| compound | case | theory | remark | harmonic ¹⁴N → ¹⁵N isotope shift for the defect N atom [cm⁻¹] | harmonic wavenumber shift Δν for ¹⁸O-for-¹⁶O substitution at one oxygen atom 1.50 Å from the defect's nitrogen [cm⁻¹] |
|---|---|---|---|---|---|
| baddeleyite-type HfO<sub>2</sub> | nitrogen interstitial defect complexed with a fluorine atom occupying an oxygen lattice site, charge 0, at a 3-fold site of O, C1 symmetry, local vibrational mode: the only one, mainly a stretch of O-N | r2SCAN meta-GGA | its lab check passed, but had no case like this | -17.7 | -15.5 |